DFT results

Calculations on F on O's site in amorphous InGaZnO4 of low density (5.24 g/cm³) (at an O site originally bonded to Ga at 1.82 Å, In at 2.15 Å, In at 2.19 Å, Fermi level at the conduction band minimum, against ½F2 and ½O2) with DD-PBE0 (remark: a learned potential made the glass; not checked against measurements; one site in one model) yield a formation energy (charge +1) of -0.37 eV. Calculations on gas-phase dissociative attachment (e + AlH(NCO) → NCO⁻ + AlH) with PBE0-D3(BJ)//ωB97X-D3(BJ) (remark: not checked against measurements) yield a thermochemical threshold energy at 0 K of 0.50 eV. With r²SCAN+rVV10//rev-vdW-DF2, we obtain for the reaction cyclo[CCCHCHCH]* → CHCHCHCC* on Si-terminated PtSi(011) (axes b < a < c) (remark: not checked against measurements; the surface itself rearranges) a reaction energy (each species adsorbed separately) of 0.80 eV. Calculations on the reaction [CH3O3S]* + Hf(NMe2)4 → NMe2* + [CH3O3S]Hf(NMe2)3* (Hf(NMe2)4 = tetrakis(dimethylamido)hafnium) at a full inhibitor layer of methanesulfonic acid (bound by MeSO3H + OH* → CH3SO3* + H2O; 4.2 per nm²) on OH-terminated amorphous HfO2 (6.7 OH nm⁻²) (1.19 nm² cell) with rev-vdW-DF2//r²SCAN+rVV10 (remark: not checked against measurements; from a constrained structure, not a true saddle; one patch of a glass that a learned potential made; the constraint may raise the top) yield a transition-state energy (relative to the separated reactants) of 1.29 eV and an activation barrier (from the adsorbed state) of 2.04 eV.